First-principles data

Compound, Space group, Functional, Remark, Result
BaCa3S4, P4/mmm, r2SCAN+rVV10, -, calculated logarithmic volume derivative of the minimum direct bandgap 2.59 eV; bulk modulus (K) 56.3 GPa
Pb3TeO4I2, Amm2, r2SCAN meta-GGA, -, calculated logarithmic volume derivative of the minimum direct bandgap 0.46 eV; bulk modulus (K) 40.9 GPa
AlOF, P2_1/c, r2SCAN meta-GGA, -, calculated logarithmic volume derivative of the minimum direct bandgap -5.53 eV; bulk modulus (K) 103 GPa
MoGaMnO6, P4_2nm, r2SCAN+U, -, calculated logarithmic volume derivative of the minimum direct bandgap -2.27 eV; logarithmic volume derivative of the magnetic moment 0.65; bulk modulus (K) 232 GPa
Fe2Ba3O5Te, P4/mmm, r2SCAN meta-GGA, -, calculated logarithmic volume derivative of the minimum direct bandgap -5.71 eV; logarithmic volume derivative of the magnetic moment 0.09; bulk modulus (K) 84.6 GPa
Sc6CrO12, R-3, r2SCAN meta-GGA, -, calculated logarithmic volume derivative of the minimum direct bandgap 0.46 eV; bulk modulus (K) 180 GPa
Nd2S3O12, C2/c, r2SCAN meta-GGA, 4f levels left out, calculated logarithmic volume derivative of the minimum direct bandgap -3.05 eV; bulk modulus (K) 61.1 GPa
FeGd3O6, Cmc2_1, r2SCAN+U, -, calculated logarithmic volume derivative of the minimum direct bandgap 1.57 eV; logarithmic volume derivative of the magnetic moment 0.03; bulk modulus (K) 142 GPa
ZnGeAsP, I2_12_12_1, r2SCAN meta-GGA, -, calculated logarithmic volume derivative of the minimum direct bandgap -6.70 eV; bulk modulus (K) 76.9 GPa
Yb2ZnS2O14Te2, P-1, r2SCAN meta-GGA, -, calculated logarithmic volume derivative of the minimum direct bandgap 0.87 eV; logarithmic volume derivative of the magnetic moment 0.01; bulk modulus (K) 36.8 GPa
chalcostibite-type CuSbSe2, -, r2SCAN+rVV10, -, calculated logarithmic volume derivative of the minimum direct bandgap -2.59 eV; bulk modulus (K) 49.1 GPa
Ba3PtSe2, Immm, r2SCAN+rVV10, -, calculated logarithmic volume derivative of the minimum direct bandgap 0.67 eV; bulk modulus (K) 40.9 GPa
C12H22CdCl2N4S2, P-1, r2SCAN+rVV10, -, calculated logarithmic volume derivative of the minimum direct bandgap -1.28 eV; bulk modulus (K) 13.9 GPa
TaZrInO6, P-31c, r2SCAN meta-GGA, -, calculated logarithmic volume derivative of the minimum direct bandgap -3.39 eV; bulk modulus (K) 166 GPa
Cu3LaSr2O6, P4/mmm, r2SCAN meta-GGA, -, calculated logarithmic volume derivative of the minimum direct bandgap -5.21 eV; logarithmic volume derivative of the magnetic moment 0.24; bulk modulus (K) 114 GPa
Nb3LaO9, P2_1/m, r2SCAN meta-GGA, -, calculated logarithmic volume derivative of the minimum direct bandgap -4.87 eV; bulk modulus (K) 134 GPa
MoTmO4Cl, C2/m, r2SCAN meta-GGA, 4f levels left out, calculated logarithmic volume derivative of the minimum direct bandgap -0.69 eV; bulk modulus (K) 82.8 GPa
Mn5O8, C2/m, r2SCAN+U, -, calculated logarithmic volume derivative of the minimum direct bandgap 2.45 eV; logarithmic volume derivative of the magnetic moment 0.32; bulk modulus (K) 155 GPa
CoCaSr3O6, R-3c, r2SCAN+U, -, calculated logarithmic volume derivative of the minimum direct bandgap 2.75 eV; logarithmic volume derivative of the magnetic moment 1.49; bulk modulus (K) 113 GPa
C7H8MnN4O3, P-1, r2SCAN+rVV10, -, calculated logarithmic volume derivative of the minimum direct bandgap 2.05 eV; logarithmic volume derivative of the magnetic moment 0.06; bulk modulus (K) 26.3 GPa
SrZnSe2O6, P2_1/c, r2SCAN meta-GGA, -, calculated logarithmic volume derivative of the minimum direct bandgap 1.04 eV; bulk modulus (K) 29.8 GPa
MnTeO4, P21/c, r2SCAN+U, -, calculated logarithmic volume derivative of the minimum direct bandgap 1.32 eV; logarithmic volume derivative of the magnetic moment 0.09; bulk modulus (K) 141 GPa
Al4CO4, Cmc2_1, r2SCAN meta-GGA, -, calculated logarithmic volume derivative of the minimum direct bandgap -5.54 eV; bulk modulus (K) 134 GPa
SnK, I4_1/acd, r2SCAN meta-GGA, -, calculated logarithmic volume derivative of the minimum direct bandgap 2.06 eV; bulk modulus (K) 14.3 GPa